DFT results

- GaNiLa₂Si₂(100) slab [Imm2, no. 44], 6.2 Å slab: r2SCAN meta-GGA density of electronic states g(E) within roughly 0.2 eV on either side of the Fermi level 0.821 states/eV per atom
- β1-Ni₃Si: r2SCAN meta-GGA density of electronic states g(E) within roughly 0.4 eV on either side of the Fermi level 0.603 states/eV per atom
- Ga₃RhY₃Si₂(101̄0) slab [P6̄2m, no. 189], 11.8 Å slab: PET-OMat-S (machine-learned potential) surface energy γ 1.10 J/m^2
- Pd₄Pt₄Mg [I4/mmm, no. 139]: vdW-DF2 density of electronic states g(E) within roughly 0.4 eV on either side of the Fermi level 1.204 states/eV per atom
- FeB-type TiB: r2SCAN+rVV10 computed energy gap 0.00 eV; vs expt.: band gap 0 eV (a metal, no gap)
- Al₂NiTa(110) slab [P4/mmm, no. 123], 10.0 Å slab: r2SCAN meta-GGA average nearest-neighbour interatomic distance 2.521 Å, z_max − z_min of the slab's atomic positions 8.146 Å, shortest interatomic distance 2.387 Å
- PdTe2 [P-3m1], Pt substituting for Pd, 1 in 9: HISS density of electronic states g(E) within roughly 0.4 eV on either side of the Fermi level 0.325 states/eV per atom
- AuIn8Bi2, (100) film, about 8 Å thick (on the ordered crystal's own axes), with Ag for the outermost In: DFT-LDA (remark: doubtful) density of electronic states g(E) within roughly 0.2 eV on either side of the Fermi level 0.475 states/eV per atom
- FeCrTa₂ [Fm3̄m, no. 225], Ni-for-Fe substitution (Ni_Fe), 1 out of 8: r2SCAN meta-GGA (remark: doubtful) substitution energy 0.01 eV
- Nb₈Ta, thin film exposing the (100) face, approx. thickness 10 Å, V instead of the outermost Nb: r2SCAN meta-GGA work function Φ 3.52 eV
- SnAu₂Ba₂(010) slab [Immm, no. 71], 9.6 Å slab: r2SCAN+SOC (remark: doubtful) density of electronic states g(E) within roughly 0.2 eV on either side of the Fermi level 0.343 states/eV per atom
- GaNi₂Fe₄Mn [Amm2, no. 38]: PET-OMat-S (machine-learned potential) speed of sound (shear waves, polycrystal) 2.700 km/s, Debye temperature Θ_D from the average sound velocity 399.0 K